First-principles data

hydroxylated β-Ga2O3(010), with 5.8 terminal OH and 5.8 bridging OH per nm², C atom (in C5H7O2; bonded to H and 2 C) of reacted acetylacetone (enol) (split into C5H7O2 (on Ga) and H (on O)), coverage 0.73 per nm² / HSE06 ΔSCF on r2SCAN+rVV10 geometries (remark: not checked against measurements; other products may be lower) / core-level C 1s binding-energy shift (relative to C bonded to H and 2 C in gaseous Hacac): -0.68 eV
bare Ru(0001), C atom (bonded to 3 H and C, and to Ru of the surface) of intact adsorbed W(NtBu)2(NMe2)2, coverage 0.63 per nm² / r2SCAN ΔSCF on r2SCAN+rVV10 geometries (remark: not checked against measurements; partly dissociated, with a bond stretched by over 18%; at best metastable, as a reacted form is lower) / core-level C 1s binding-energy shift (relative to C bonded to 3 H and C in gaseous W(NtBu)2(NMe2)2, after adding the adsorbate-free surface's work function): -0.46 eV / initial-state part of the C 1s shift (relative to C bonded to 3 H and C in gaseous W(NtBu)2(NMe2)2, after adding the adsorbate-free surface's work function): 2.07 eV / final-state (screening) part of the C 1s shift (relative to C bonded to 3 H and C in gaseous W(NtBu)2(NMe2)2, after adding the adsorbate-free surface's work function): -2.53 eV
clean monoclinic HfO₂(1̄11) slab, C atom (in C6H4N3; bonded to N and 2 C; one of 2 alike) of reacted benzotriazole (split into C6H4N3 (on Hf) and H (on O)), areal coverage of 0.76 per square nanometer / HSE06 ΔSCF on r2SCAN+rVV10 geometries (remark: not checked against measurements; other products may be lower) / core-level C 1s binding-energy shift (relative to C bonded to N and 2 C in gaseous benzotriazole, a mean over 2 such atoms): -1.24 eV
(0001)-oriented β-Si₃N₄ with surface concentrations of 6.0 × 10¹⁴ OH/cm² and 6.0 × 10¹⁴ NH/cm², C atom (in C2H5Zn; bonded to 3 H and C) of the adsorbed product of the step O-H* + ZnEt2 → O-ZnEt* + C2H6, areal coverage of 0.67 per square nanometer / r2SCAN ΔSCF on r2SCAN+rVV10 geometries (remark: not checked against measurements; the surface is metastable, as it has a lower form; the product may have lower forms) / core-level C 1s binding-energy shift (relative to C bonded to 3 H and C in gaseous ZnEt2): -0.33 eV / initial-state part of the C 1s shift (relative to C bonded to 3 H and C in gaseous ZnEt2): 0.50 eV / final-state (screening) part of the C 1s shift (relative to C bonded to 3 H and C in gaseous ZnEt2): -0.83 eV
hydroxyl-terminated hexagonal La₂O₃(0001) with a surface OH density of 10.0 nm⁻², C atom (in C6H17N2OZr; bonded to 2 H, N and C; one of 2 alike) of the adsorbed product of the step O-Zr(NEtMe)3* + H2O → O-Zr(NEtMe)2(OH)* + HNEtMe (earlier: Zr(NEtMe)4 binds at O-H and loses NEtMe as HNEtMe), areal coverage of 0.83 per square nanometer / HSE06 ΔSCF on r2SCAN+rVV10 geometries (remark: not checked against measurements; one of several forms of this termination; the surface is metastable, as it has a lower form; the product may have lower forms; a little less sure, as it converged slowly) / core-level C 1s binding-energy shift (relative to C bonded to 2 H, N and C in gaseous Zr(NEtMe)4): -1.30 eV
pristine Ir(111), C atom (in C8H20N2Si; bonded to 3 H and C; one of 4 alike) of reacted SiH2(NEt2)2 (split into C8H20N2Si (on Ir) and 2 × H (on Ir)), areal coverage of 0.63 per square nanometer / r2SCAN ΔSCF on r2SCAN+rVV10 geometries (remark: not checked against measurements; other products may be lower; a charge-transfer final state, so the main line may lie higher) / core-level C 1s binding-energy shift (relative to C bonded to 3 H and C in gaseous SiH2(NEt2)2, after adding the adsorbate-free surface's work function): 0.16 eV / final-state (screening) part of the C 1s shift (relative to C bonded to 3 H and C in gaseous SiH2(NEt2)2, after adding the adsorbate-free surface's work function): -1.41 eV
pristine Cu(111), C atom (in C3NiO3; bonded to O and Ni; one of 3 alike) of the adsorbed product of the step Ni(CO)4 → Ni(CO)3* + CO*, areal coverage of 1.14 per square nanometer / PBEsol ΔSCF on r2SCAN+rVV10 geometries (remark: not checked against measurements; the product may have lower forms) / core-level C 1s binding-energy shift (relative to C bonded to O and Ni in gaseous Ni(CO)4, after adding the adsorbate-free surface's work function): -2.94 eV
W(110) surface with a 1/2 ML (2×1) oxygen overlayer in threefold sites, C atom (in C3H9Si; bonded to 3 H and Si; one of 3 alike) of the adsorbed product of the step SiMe3(NMe2) → SiMe3* + NMe2*, areal coverage of 0.88 per square nanometer / RPBE ΔSCF on r2SCAN+rVV10 geometries (remark: not checked against measurements; the product may have lower forms; the hole is probably overscreened in this small cell) / core-level C 1s binding-energy shift (relative to C bonded to 3 H and Si in gaseous SiMe3(NMe2), after adding the adsorbate-free surface's work function): -0.28 eV
hydroxyl-covered monoclinic ZrO₂(1̄11) with a bridging OH density of 4.5 × 10¹⁴ cm⁻², C atom (bonded to 3 H and N; C-N 1.47 Å; one of 3 alike) of intact adsorbed Zr(NEtMe)4, areal coverage of 0.75 per square nanometer / HSE06 ΔSCF on r2SCAN+rVV10 geometries (remark: not checked against measurements; a bond of the surface opens) / core-level C 1s binding-energy shift (relative to C bonded to 3 H and N in gaseous Zr(NEtMe)4, a mean over 4 such atoms): -1.14 eV
bare Si(111), with adatoms and rest atoms (2×2), C atom (in CO; bonded to O, and to 2 Si of the surface) of reacted CO (inserted into a surface Si-Si bond), coverage 0.65 per nm² / HSE06 ΔSCF on r2SCAN+rVV10 geometries (remark: not checked against measurements; the real surface's full reconstruction is left out; other products may be lower; less sure, as electrons probably drifted into a level that the hole pulls down) / core-level C 1s binding-energy shift (relative to C bonded to O in gaseous CO): -5.90 eV
pristine Mo(110), C atom (bonded to H and 2 C, and to Mo of the surface; C-C 1.47 Å, C-surface Mo 2.25 Å; one of 2 alike) of intact adsorbed (benzene)(1,3-cyclohexadiene)ruthenium, areal coverage of 0.89 per square nanometer / RPBE ΔSCF on r2SCAN+rVV10 geometries (remark: not checked against measurements; partly dissociated, with a bond stretched by over 18%) / core-level C 1s binding-energy shift (relative to C bonded to H, 2 C and Ru in gaseous Ru(C6H6)(chd), a mean over 6 such atoms, after adding the adsorbate-free surface's work function): -1.98 eV
bare AlN(10-10), C atom (bonded to H and 2 C; 3.5 Å above the adsorbate-free surface's top heavy atom) of adsorbed Pt(MeCp)Me3 (with a ligand detached from its metal), coverage 1.08 per nm² / HSE06 ΔSCF on r2SCAN+rVV10 geometries (remark: not checked against measurements; partly dissociated, with a bond stretched by over 18%) / core-level C 1s binding-energy shift (relative to C bonded to H, 2 C and Pt in gaseous Pt(MeCp)Me3, 1.43, 1.43 and 2.33 Å from its heavy neighbours): -1.00 eV
(101) face of alpha-cristobalite SiO₂ with 2.4 O-bound trimethylsilyl groups and 2.4 OH groups per square nanometre, C atom (in CH2O; bonded to 2 H and O, and to C of the surface) of reacted HCHO (turned into C2H5O (with CH3 from the slab, on Si)), areal coverage of 0.61 per square nanometer / PBEsol ΔSCF on r2SCAN+rVV10 geometries (remark: not checked against measurements; one of several forms of this termination; other products may be lower) / core-level C 1s binding-energy shift (relative to C bonded to 2 H and O in gaseous HCHO): -3.19 eV
hydroxylated α-Al₂O₃ (0001) facet with bridge-bonded OH at a surface concentration of 15.3/nm², C atom (in a molecule with no bond to the surface; bonded to 2 H, O and C) of intact adsorbed BuOH, areal coverage of 0.73 per square nanometer / PBEsol ΔSCF on r2SCAN+rVV10 geometries (remark: not checked against measurements) / core-level C 1s binding-energy shift (relative to C bonded to 2 H, O and C in gaseous BuOH): -1.09 eV
TiO₂(001) (anatase, hydroxylated, terminal OH at 4.7 nm⁻²), C atom (in C8H25N4Ti; bonded to 3 H and N; one of 8 alike) of reacted Ti(NMe2)4 (turned into C8H25N4Ti (with H from the slab, on O)), areal coverage of 0.78 per square nanometer / PBEsol ΔSCF on r2SCAN+rVV10 geometries (remark: not checked against measurements; the real surface's full reconstruction is left out; other products may be lower) / core-level C 1s binding-energy shift (relative to C bonded to 3 H and N in gaseous Ti(NMe2)4, a mean over 8 such atoms): 0.38 eV
distorted cubic TaN(100) without adsorbates, C atom (bonded to 2 H and 2 C; 3.0 Å above the adsorbate-free surface's top heavy atom) of intact adsorbed BuSH, areal coverage of 0.65 per square nanometer / RPBE ΔSCF on r2SCAN+rVV10 geometries (remark: not checked against measurements; the thin slab distorts; the surface is metastable, as it has a lower form; the slab is probably too thin, so it may be 0.4 eV off; the hole is probably overscreened in this small cell) / core-level C 1s binding-energy shift (relative to C bonded to 2 H and 2 C in gaseous BuSH, 1.52 and 1.53 Å from its heavy neighbours, after adding the adsorbate-free surface's work function): -1.38 eV